Compound, Space group, Case, Functional, Remark, Surface energy [J/m²], measured
SnS₂, I4̄2d, "(110)-oriented surface, 10.8 Å slab", GGA-PBE, -, 0.49, -
In2GaAl2P5, R3m, "(11-20) surface, 8.0 Å film", GGA-PBE, doubtful: it includes the strain energy of another functional's geometry, 0.68, -
fluorite-type NiSi₂, -, "(110)-oriented surface, 7.6 Å slab", GGA-PBEsol, -, 1.34, -
ferroelectric LiNbO3, R3c, "(11-20) surface, 5.1 Å film", GGA-PBEsol, -, 0.94, -
Ir2Pd3, Immm, "(001) surface, 20.3 Å film", GGA-PBEsol, -, 2.11, -
HfTiSi2, Pmn21, "(010) surface, 6.6 Å film", PET-OMAD-S (machine-learned potential), -, 2.56, -
ε-Ag3Sn, Pmmn, "(100) surface, 7.2 Å film", MACE-MPA-0 (machine-learned potential), -, 0.57, -
α-Ta, -, "(001)-oriented surface, 11.5 Å slab", SevenNet-0 (machine-learned potential), -, 2.67, "Ta (bcc, Im-3m): mean surface energy 2.9 J/m² (best value, extrapolated to 0 K)"
CoIrGeSi, P2₁, "(100)-oriented surface, 9.4 Å slab", PET-OMAD-S (machine-learned potential), -, 1.37, -
γ''-FeN, -, "(110)-oriented surface, 7.5 Å slab", GGA-PBE, doubtful, 1.41, -
B20 CrSi, -, "(001)-oriented surface, 9.1 Å slab", WC, doubtful: it includes the strain energy of another functional's geometry, 2.60, -
WHfO₄, P1̄, "(100)-oriented surface, 10.0 Å slab", r²SCAN, doubtful: it includes the strain energy of another functional's geometry, 1.97, -
CuZnSe2, R3m, "(11-20) surface, 7.8 Å film", GGA-PBEsol, -, 0.48, -
Mg2CdO3, C2/m, "(100) surface, 19.8 Å film", GGA-PBEsol, -, 0.69, -
rock-salt TiN, Fm-3m, "(001) surface, 8.3 Å film", MACE-MPA-0 (machine-learned potential), -, 1.22, -
Ta₂O₅, Pmmn, "(010)-oriented surface, 13.0 Å slab", MACE-MPA-0 (machine-learned potential), doubtful, 0.69, -
ZrCo₂Si₂, I4/mmm, "(100)-oriented surface, 5.6 Å slab", PET-OMat-S (machine-learned potential), -, 2.42, -
Co3Mn, Pm-3m, "(111) surface, 7.9 Å film", RPBE, doubtful: it includes the strain energy of another functional's geometry, 2.17, -
chalcopyrite AlCuTe₂, -, "(110)-oriented surface, 8.5 Å slab", PET-OMat-S (machine-learned potential), -, 0.32, -
Mg2Hg2ZnTe5, Cm, "(010) surface, 9.0 Å film", WC, doubtful: it includes the strain energy of another functional's geometry, 0.30, -
ordered Ba₀.₅Ca₀.₅F₂, R3̄m, "(112̄0)-oriented surface, 6.2 Å slab", PET-OMat-S (machine-learned potential), -, 0.39, -
KHS, P2₁/m, "(010)-oriented surface, 7.3 Å slab", GGA-PBEsol, -, 0.23, -
Cu₂Ag, P3̄m1, "(101̄0)-oriented surface, 11.7 Å slab", r²SCAN, -, 1.15, -
Ta2WCN2, Amm2, "(010) surface, 18.4 Å film", GGA-PBE, -, 3.18, -
RuCo, P4/mmm, "(110)-oriented surface, 7.2 Å slab", MACE-MPA-0 (machine-learned potential), -, 2.45, -
CrB-type NiB, -, "(001)-oriented surface, 8.9 Å slab", MACE-MPA-0 (machine-learned potential), -, 2.83, -
w-BN, P63mc, "(10-10) surface, 15.5 Å film", non-SCC DFTB+LJ (tight binding), -, 1.17, -
ZrTiGeSi3, C2, "(100) surface, 6.5 Å film", GGA-PBEsol, -, 1.82, -
orthorhombic PtSi, Pnma, "(001)-oriented surface, 8.9 Å slab", GGA-PBEsol, -, 1.72, -
Hf₃CN₂, I4/mmm, "(110)-oriented surface, 11.4 Å slab", r²SCAN, -, 1.74, -
CuCoGeSi, Pmn2₁, "(010)-oriented surface, 16.9 Å slab", SevenNet-0 (machine-learned potential), -, 1.19, -
Co₂BaAs₂, I4/mmm, "(101)-oriented surface, 11.1 Å slab", SevenNet-0 (machine-learned potential), -, 0.67, -